Calculated properties

compound  system  theory  remark  result
amorphous oxide of Ga and Zn in the atomic ratio 1:2  Zn atom (bonded to 4 O; 3.33 Å from the defect) at an O vacancy (charge 0; the missing O was bonded to 1 Ga and 2 Zn; nearest metals Ga at 1.5 Å, Zn at 1.5 Å, Zn at 1.9 Å, Ga at 3.0 Å and Zn at 3.3 Å)  LAK on r2SCAN geometries  such values missed their lab check; a learned potential made the glass  QCC C_Q for Zn-67 14.3 MHz
amorphous In-Ga-Zn oxide (In:Ga:Zn = 2:1:3)  Zn atom (neighbours O at 1.88, 2.00 and 2.08 Å; H at 1.62 Å; nearest metal In at 2.82 Å; 1.62 Å from the defect) at interstitial H (charge -1; as H on metal; nearest metals Zn at 1.6 Å, In at 1.9 Å, Zn at 2.4 Å, Zn at 2.5 Å and Ga at 2.9 Å)  HSE06 on r2SCAN geometries  such values missed their lab check; a learned potential made the glass; usually not the lowest form at this charge  QCC C_Q for Zn-67 -29.0 MHz; asymmetry parameter of the nuclear quadrupole interaction 0.20